Computed values

Within vdW-DF-cx, SiSe in Cmc21, #36 is found to have an average electron effective mass of 0.47 m_e. Within PBEsol, Cd5SSe4 in I-4, #82 is found to have an average electron effective mass of 0.06 m_e. Within HISS, the (100) surface of LaNbPO in P4/nmm (6.0 Å film) (remark: doubtful: it includes the strain energy of another functional's geometry) is found to have a γ_surf of 1.61 J/m2. The neutral C self-interstitial (C_i) in TaTi2C2Si in P-3m1, #164 (48-atom cell, from the pure elements) was studied in HSE06 (remark: doubtful: it includes the strain energy of another functional's geometry), where its formation energy E_f equals 0.58 eV.